1. BiSbC$_3$H$_6$Te$_2$Cl$_2$ (space group No. 6): HSE06 calculated E$_{gap}$ 1.5 eV
2. AgCuPa2N4 (space group P-6m2): HSE06 calculated E$_{gap}$ 2.8 eV
3. ordered In$_{0.75}$Ga$_{0.25}$Se$_{0.25}$S$_{0.75}$ (space group No. 6): DD-r²SCANH with spin-orbit coupling calculated E$_{gap}$ 2.2 eV
4. zirconium pyrovanadate (space group No. 205): DD-RSH-CAM with spin-orbit coupling calculated E$_{gap}$ 5.9 eV; vs expt.: optical gap 2.05 eV (ceramic, 298 K, UV-vis absorption)
5. Ni$_3$Sr$_2$O$_8$ (space group No. 12): r²SCAN+U calculated E$_{gap}$ 1.0 eV
6. Al$_2$SeO$_6$ (space group No. 162): HSE06 calculated E$_{gap}$ 2.4 eV
7. Cs$_2$Ge$_2$Te$_5$ (space group No. 198): HSE06 calculated E$_{gap}$ 1.5 eV
8. Be$_2$B$_3$C$_2$N$_7$ (space group No. 1): HSE06 calculated E$_{gap}$ 5.6 eV
9. MoBa$_2$O$_5$ (space group No. 99): DD-RSH-CAM with spin-orbit coupling calculated E$_{gap}$ 5.6 eV
10. WHo$_6$N$_6$F$_6$ (space group No. 148): HSE06 (remark: 4f levels left out) calculated E$_{gap}$ 3.0 eV